DFT results

At the the bands' velocities (r²SCAN, with PBEsol's spin-orbit correction) level, Th3As2Se (Immm) (spin-orbit: if heavy) shows a ħω_p (r2SCAN, incl. any SOC correction) of 5.28 eV.
According to rev-vdW-DF2, the calcium bismuth oxide Ca7Bi3O2 (Cmmm) has a calculated density of 5.31 g cm⁻³, a decomposition energy (negative if stable) of 92 meV atom⁻¹ and an electronic density of states at the Fermi level N(EF) of 0.33 per eV per atom.
At the DFT-r2SCAN level, the barium palladium antimonide BaPd5Sb4 (P4/n) shows a V/N of 24 Å^3/atom.
According to DFT-r2SCAN, the lead platinum sulfide PbPt2S3 (P4_12_12) (temperature: 300) has a r2SCAN-BTE phonon thermal conductivity at room temperature, maximised over all directions of 2.81 W/mK, a directionally averaged lattice thermal conductivity κl at room temperature for a monoisotopic composition (Peierls–Boltzmann equation, r2SCAN) of 2.53 W/mK, a four-phonon contribution to the total scattering rate of heat-carrying phonons at room temperature (BTE, r2SCAN) of 10.7 %, a κ-weighted median phonon MFP (r2SCAN, BTE, 300 K) of 10.6 nm, an a-axis lattice thermal conductivity at room temperature (r2SCAN, phonon BTE) of 2.81 W/mK and a component of the lattice thermal conductivity tensor along b at room temperature (DFT-r2SCAN, BTE) of 2.81 W/mK.
According to DFT-r2SCAN, ReMo5LaSe2S6 (P1) has a magnetic moment per atom of 0.0 μB per atom.
According to isotropic Eliashberg theory in r²SCAN, the ruthenium silicide Ru5Si3 (Pbam) (spin-orbit: if heavy) has a superconducting Tc within the isotropic approximation to Eliashberg theory of 4.7 K.
According to DFT-r2SCAN, Ag2GeTeSe2 (Cmc2_1) has a G of 13 GPa and an E-modulus of 37 GPa.
Experiment gives NbO2 (tetragonal, I41/a) a density of 5.9 g/cm³ (theoretical density) and a cohesive energy of 6.9272 eV per atom (0 K). At the DFT-r2SCAN level, the niobium oxide NbO2 (I4_1/amd) shows a calculated density of 5.85 g cm⁻³, a decomposition energy (negative if stable) of 72 meV atom⁻¹, a cohesive energy per atom of 6.76 eV per atom and an electronic density of states at the Fermi level N(EF) of 0.24 per eV per atom.
In experiments on BeO (P63mc), the thermal conductivity is 2.2 W/(cm K), or 220 W/(m K) (ceramic, 99.5% BeO). According to r²SCAN+rVV10, bromellite (BeO) (temperature: 300, grain: 20) has a lattice thermal conductivity along [001] at room temperature obtained by solving the BTE with r2SCAN force constants of 390.26 W/mK.
According to DFT-HSE06, BaCaPH (R3m) has a theoretical smallest direct band-gap energy Eg,dir of 2.06 eV.
At the r²SCAN+rVV10 level, the (230) facet of magnesium indium tin nitride MgIn2SnN4 (Pmn2_1) shows a surface energy γ of 1.8 J/m^2.
According to DFT-r2SCAN, intermetallic Mn3Al (I4/mmm) has a bulk modulus of 100 GPa.
At the DFT-r2SCAN level, CuZrSiAs (P4/nmm) shows a V/N of 16 Å^3/atom.
According to DFT-r2SCAN, CoTbGeH2 (P6_3/mmc) has a ρph(300 K) along the best-conducting direction (r2SCAN) of 34.42 μΩ cm, a ratio of the largest to the smallest principal resistivity calculated with r2SCAN of 1.45, a phonon contribution to the resistivity at 77 K (Ziman formula, r2SCAN meta-GGA) of 6.20 μΩ cm, a r2SCAN relative temperature coefficient of the electron-phonon resistivity, d(ln ρ)/dT, at room temperature of 0.376 % per K, a Drude momentum relaxation time at room temperature calculated with r²SCAN of 7.1 fs and a r2SCAN plasma frequency of 4.24 eV.
At the DFT-r2SCAN level, Sc4SiN3 (P6_3/mmc) shows an E_f of -1.8 eV per atom.
According to DFT-r2SCAN, the (111) surface of CdZnI4 (P-43n) has a surface energy γ of 0.1 J/m^2.